Simulation summary

1. monoclinic ZrO2 (P21/c), N on O's site, on the O site with 3 Zr neighbours at a mean 2.09 Å, net spin 0 μB at charge +3 and 1 μB at charge +2, in a metastable form at charge +2: HISS (remark: one charge is never the lowest (negative U); the spin is unsure; a lower electronic state was found; from an extrapolated curve; such values missed their lab check) ΔE_rel at q = +2, initial geometry q = +3 4.77 eV